DFT results

## surface dissociation step P2(ad) → 2 P(ad) on ruthenium(10-15)
harmonic transition-state theory on rev-vdW-DF2 results
remark: this method missed its lab check on barriers; the saddle has no imaginary mode on a rigid slab
200 °C forward rate constant, log10(k/s⁻¹): 12.5
300 °C forward rate constant, log10(k/s⁻¹): 12.5
400 °C forward rate constant, log10(k/s⁻¹): 12.5
log10 of the site-normalized backward rate constant in s⁻¹ at unit coverages, 300 °C: -3.0

## reaction MoH2(cyclo[CCHCHCHCH])(Cp)* → MoH2(Cp)* + cyclo[CCHCHCHCH]* on Mo(110)
harmonic transition-state theory on r2SCAN+rVV10//rev-vdW-DF2 results
remark: the same calculation in rev-vdW-DF2 missed its lab check on barriers
200 °C forward rate constant, log10(k/s⁻¹): 4.5
300 °C forward rate constant, log10(k/s⁻¹): 6.0
400 °C forward rate constant, log10(k/s⁻¹): 7.0
log10 of the site-normalized backward rate constant in s⁻¹ at unit coverages, 300 °C: 6.2